Compound  Symmetry  Theory  Average partial charge on scandium by Bader partitioning [e]  Average partial charge on cobalt by Bader partitioning [e]  Average partial charge on nickel by Bader partitioning [e]
Sc5CoNi4  P4/mmm  r2SCAN  1.47  -1.46  -1.47